| crystal | symmetry | system | method | remark | result | experimental value |
|---|---|---|---|---|---|---|
| gamma-manganous sulfide | P6_3mc | moments aligned ↑↑↓↓ | rev-vdW-DF2 | - | largest local magnetic moment (spin contribution) 4.213 μ_B; energy relative to the solution from a ferromagnetic initial guess -120.2 meV per Mn atom | MnS (wurtzite, P63mc): ordered moment 5 μB (for Mn) |
| LaFeO3 (lanthanum iron oxide) | R-3c | udud magnetic order | r²SCAN | - | largest local magnetic moment (spin contribution) 3.807 μ_B | LaFeO3 (Pnma): ordered moment 4.6 μB (for Fe) |
| Li2MnSe4Si | I-42m | - | PBEsol | - | largest local magnetic moment (spin contribution) 4.196 μ_B | - |
| EuHCl (europium hydride chloride) | P4/nmm | -0.5% axial strain in the [110] direction | PBEsol+U | - | largest local magnetic moment (spin contribution) 6.774 μ_B | - |
| MnTe (manganese monotelluride) | F-43m | under biaxial strain of +1.5% in the (111) plane | r²SCAN | - | largest local magnetic moment (spin contribution) 4.526 μ_B; orbital moment m_orb of the most strongly magnetic element 0.011 μ_B; total energy per atom referenced to zero strain 3.057 meV atom⁻¹; avg. in-plane stress (+ = tension) 1.001 GPa | unstrained MnTe (NiAs type, P63/mmc): ordered moment 5 μB (for Mn) |
| As2CrCsS7 | C2 | lattice fixed to that of CsCrP2S7 | PBEsol | - | largest local magnetic moment (spin contribution) 2.586 μ_B | - |
| vanadium cadmium oxide V4CdO10 | Amm2 | +1.5% [001] uniaxial strain, lateral dimensions fixed | HSE12 | - | largest local magnetic moment (spin contribution) 0.787 μ_B | - |
| C4H12CuN2O6 | C2/c | - | r2SCAN+D3(BJ) | - | largest local magnetic moment (spin contribution) 0.677 μ_B | - |
| Mo2VS6 | C2/m | - | HSE06 | doubtful: the run may have ended in a false, metastable or unconverged electronic or spin state | largest local magnetic moment (spin contribution) 0.103 μ_B | - |
| barium iridium chromium oxide Ba2IrCrO6 | Fm-3m | - | PBE+U | - | largest local magnetic moment (spin contribution) 2.790 μ_B | - |
| barium iron platinum oxide BaFePtO6 | P-31c | - | HSE06 | - | largest local magnetic moment (spin contribution) 2.784 μ_B | - |
| cesium titanium selenide CsTiSe2 | C2/c | under biaxial strain of -2% in the (100) plane | WC | - | largest local magnetic moment (spin contribution) 1.036 μ_B | - |